DFT results

- Ti₂ZrSr₂BaO₉ in P-3m1: PBEsol (remark: doubtful: the cell and its end members may not have kept one structure) energy of mixing from Ba3ZrTi2O9 and Sr3ZrTi2O9 in the P-3m1 structure 3.998 meV/atom
- Ti₂ZrSrBa₂O₉ in P-3m1: PBEsol (remark: doubtful: the cell and its end members may not have kept one structure) energy of mixing from Ba3ZrTi2O9 and Sr3ZrTi2O9 in the P-3m1 structure 0.933 meV/atom